Calculated properties

- La5Pd2Al [I4/mcm]: r²SCAN E_form -0.52 eV per atom
- Na₂CaHf₃O₈ [R3m]: r²SCAN shifted to the HSE06 gap long-wavelength index of refraction 1.84, optical permittivity ε_opt 3.37, optical constant n at 589 nm 1.86, optical anisotropy Δn in the long-wavelength limit 0.112, Δn at 589 nm 0.120, Abbe coefficient 42